Simulation summary

MgCd2Zn5O8 (Pm), neutral Zn vacancy (site 3 of 5), 32-atom cell by r²SCAN → calculated largest eigenvalue gap in the neighborhood of the Fermi level 0.604 eV, calculated energy gap between occupied and unoccupied states 0.000 eV
rock-salt CaO (Fm-3m), Ge substituting for O, 12.5% Ge by HSE06 (remark: doubtful) → calculated largest eigenvalue gap in the neighborhood of the Fermi level 1.031 eV [measured: undoped CaO (Fm-3m): band gap = 7.0 eV]